DFT results

Ge2S3Se (space group P3m1)
functional: PBE+D3(BJ)
volume per atom: 20.0 Å^3/atom

rhombohedral HfSi6C7 (space group R3m)
functional: DFT (PBEsol)
mass per unit volume: 4.628 g/cc
mean nearest-neighbour distance: 1.907 Å
a-axis lattice constant: 3.131 Å
c lattice constant: 54.65 Å
average nearest-neighbor distance at the 4-coordinate Hf site: 2.097 Å

monoclinic TaVO5 (space group P21/m), +6.75% shear deformation between [100] and [010]
functional: SCAN
remark: doubtful
conduction-band effective mass: 3.99 m₀

trigonal ordered Hg0.5Zn0.5S0.5Se0.5 (space group P3m1), (0001) in-plane biaxial strain of +1.6%
functional: HSE06 hybrid DFT
calculated band gap: 0.85 eV

Cu3TaSe4 (space group P-43m), on the lattice of Cu3TaS4
functional: DFT (PBE)
ε(0): 7.9

trigonal TiMoSSe3 (space group P3m1)
functional: r²SCAN+rVV10
electronic DOS in a window of about ±0.2 eV centered on the Fermi energy: 0.145 states/eV per atom

rhombohedral Hf2Ta3N5 (space group R-3m)
functional: RPBE
remark: doubtful: it includes the strain energy of another functional's geometry
ΔHf: -1.18 eV atom⁻¹

trigonal Cd2ZnS2Se (space group P3m1), (0001)-plane biaxial strain: +2.25%, cell clamped out of plane
functional: DFT (PBE)
reciprocal of the direction-averaged inverse hole effective mass: 0.317 m₀